Simulation summary

1. O vacancy in the near-interface region of SiO2 on strained Si0.75Ge0.25(001) (matched to Si), 5.7 Å into the amorphous SiO2 from interface 1, total charge 0, reaction: Si-Si + HCl → Si-Cl + H-Si: RPBE (remark: one path at one site in one model; an end point may not be fully relaxed; may include a change elsewhere in the stack; more than one step, with one saddle converged; not checked against measurements) energy of the transition state with respect to the neutral site plus free HCl 2.25 eV